Simulation summary

A-type La2O3, C substituting for La (C(La)), energetically preferred configuration in each charge state by HSE06 hybrid DFT (remark: the same atoms are lower as another defect; not checked against measurements) → ε(+/3−) − E_v 4.06 eV, rate of change with pressure of E_T − E_V for the (+1/-3) level 30 meV/GPa, pressure coefficient of E_C − ε(+1/-3) -25 meV/GPa
neutral Cs atom interacting with a second neutral Cs atom in vacuum, lowest electronic state found, relative to the separated-atom limit by scalar-relativistic PBE0 (remark: not checked against measurements) → interaction energy at a separation of 2.4 Å 4.978 eV, interaction energy at a separation of 2.6 Å 2.799 eV, interaction energy at a separation of 2.8 Å 1.596 eV, interaction energy at a separation of 3 Å 0.914 eV, interaction energy at a separation of 3.25 Å 0.419 eV, interaction energy at a separation of 3.5 Å 0.107 eV
non-crystalline In-Ga oxide of metal composition In:Ga = 1:5, Ga atom (bonded to 4 O; 2.35 Å from the defect) at an O vacancy holding one H (charge +1; as H on metal; the missing O was bonded to 3 Ga; nearest metals Ga at 2.0 Å, Ga at 2.2 Å, Ga at 2.7 Å, Ga at 3.0 Å and Ga at 3.3 Å) by r2SCAN meta-GGA (remark: not checked against measurements; a learned potential made the glass; includes a lasting rearrangement of the glass; without the cell's charged background, about 0.2 eV higher per unit of positive charge; with the core hole its sign may differ) → initial-state ΔBE(Ga 1s) vs. the Ga mean in the defect-free film 0.94 eV, defect-induced initial-state shift in the Ga 1s binding energy of the same atom 0.68 eV
gaseous Cu(hfac)2(AsH3), hfac: hexafluoroacetylacetonato by ωB97M-V//PBE0-D3(BJ) → ground-state spin multiplicity, M = 2S + 1 2
WSi2 in I4/mmm, free-standing 0.39 nm thick (001) film, 3 atomic layers, both faces Si-terminated and cut 1.29 Å above the next W layer, 300 K, current along [110] by r2SCAN meta-GGA (remark: not checked against measurements; a lower magnetic state may have been missed) → ballistic conductance divided by width (G_b/W) 7.21 G₀/nm, ballistic electrical conductance divided by cross-section area 1.43 ×10¹⁵ S/m², bulk-normalized ballistic conductance per area 10.9, electrical conductivity normalized to the bulk value for the same constant relaxation time 8.99
amorphous indium gallium zinc oxide with an atomic ratio of In:Ga:Zn = 5:1:3, In atom (bonded to 5 O and 1 H; to 6 O without the defect; 2.06 Å from the defect) at an O vacancy holding one H (charge +1; as H on metal; the missing O was bonded to 2 In and 1 Zn; nearest metals In at 2.1 Å, In at 2.1 Å, Zn at 2.2 Å, In at 3.2 Å and Zn at 3.2 Å) by r2SCAN meta-GGA (remark: such values missed their lab check, which had only other elements; a learned potential made the glass) → ¹¹⁵In C_Q -136 MHz, η (EFG) 0.46
the reaction Rh(C2H4)2(Cp)* + O* → Rh(cyclo[CCHCHCHCH])(C2H4)2* + OH* on Rh(111) precovered with 5.1 O per nm², 1.57 nm² cell by rev-vdW-DF2 → transition-state C–H bond length for the bond being broken 1.35 angstrom, H-O bond length in the transition state (forming bond) 1.35 angstrom, modulus of the imaginary harmonic frequency of the transition structure on a rigid slab 1235 cm-1, net Bader charge of the adsorbate at the transition state -0.26 e, zero-point energy contribution to the forward activation barrier -0.15 eV
N DB with two Si back bonds near the Si3N4/(001) Si interface, 0.0 Å into the Si from interface 2, total charge +1, reaction: among the atoms of N-H + H in a bond of the channel, a step that breaks Si-H and Si-H and forms Si-Si and N-H by HSE06 hybrid DFT (remark: one path at one site in one model; the reactants have a lower arrangement; this method missed its lab check) → total-energy change from initial to final state -1.78 eV
individual Mo atom on the (0001) surface of Zr by GGA-PBEsol (remark: the same calculation in r2SCAN+rVV10 missed its lab check on metal adatoms; functionals disagree on its spin) → energy change on adsorbing an isolated atom on the surface (negative if bound) -5.189 eV
amorphous Ga-Zn oxide (Ga:Zn = 1:1), Zn atom (bonded to 4 O; 3.76 Å from the defect) at interstitial H (charge +1; as a hydroxyl; nearest metals Zn at 2.3 Å, Zn at 2.4 Å, Zn at 2.5 Å, Zn at 2.8 Å and Zn at 3.2 Å) by LAK on r²SCAN geometries (remark: such values missed their lab check; a learned potential made the glass; the sign means little, as η is near 1) → ⁶⁷Zn quadrupolar coupling constant C_Q -13.0 MHz
(0001) surface of β-Si3N4 terminated by Cl (6.0 nm⁻²) and NH (6.0 nm⁻²), etch step (*N)2(*NH)SiCl + HF(g) → (*N)2(*NH)SiF + HCl(g) (HF replacing Cl), 1.50 nm² supercell by transition-state theory on HSE06-D3(BJ)//r²SCAN+rVV10 (remark: r2SCAN+rVV10 missed its lab check on barriers) → log10 of the rate of passage through the TS in s⁻¹ per free site from the gas-phase reactant at 1 Torr and 25 °C -25.0, log10 of the rate of passage through the TS in s⁻¹ per free site from the gas-phase reactant at 1 Torr and 250 °C -13.2, log10 of the rate of passage through the TS in s⁻¹ per free site from the gas-phase reactant at 1 Torr and 600 °C -6.8, log10 k (k in s⁻¹, reaction from the adsorbed state, 25 °C) -18.7
ordered Ge0.25Si0.75 in P-4m2, no. 115, F interstitial (F(i)), chemically ordered alloy by HSE06 hybrid DFT → distance between F and its nearest neighbor Si in the +1 charge state 1.76 angstrom
loss of one H atom from adsorbed CH3CH(CH3)NC(CH3)NC(CH2)CH3 to the Cu(111) surface, leaving CH3CH(CH3)NC(CH3)NC(CH2)CH2* and H* by harmonic transition-state theory on RPBE//rev-vdW-DF2 → log10 k_f(200 °C) in s⁻¹ 2.1, log10 k_f(300 °C) in s⁻¹ 4.0, log10 k_f(400 °C) in s⁻¹ 5.3, log10 of the reverse rate constant in s⁻¹ at 300 °C, per site at unit coverages 8.2
hydrogen interstitial defect in amorphous In-Ga-Zn oxide of metal composition In:Ga:Zn = 5:1:6, model 1 (162 atoms/cell) by DD-PBE0 (remark: a learned potential made the glass; the activation energy is too high, to judge by measurements) → E_m (long-range, from the deepest site), q = +1 1.17 eV
an isolated pair of neutral Zn and Pb atoms, lowest electronic state found, classical scattering by the repulsive part of the potential, by centre-of-mass energy by scalar-relativistic ωB97M-V (remark: not checked against measurements) → momentum-transfer cross section at 100 eV 4.83 Å², momentum-transfer cross section at 300 eV 3.13 Å², momentum-transfer cross section at 1000 eV 1.76 Å², momentum-transfer cross section at 3000 eV 0.974 Å²
gas-phase reaction [Cd(OEt)2]2 → 2 Cd(OEt)2 by a collision-limit estimate on ωB97M(2)//PBE0-D3(BJ) (remark: not checked against measurements) → common logarithm of an upper bound on the high-pressure-limit rate constant in s⁻¹ at 200 °C 0.9, common logarithm of an upper bound on the high-pressure-limit rate constant in s⁻¹ at 300 °C 4.1, common logarithm of an upper bound on the high-pressure-limit rate constant in s⁻¹ at 400 °C 6.3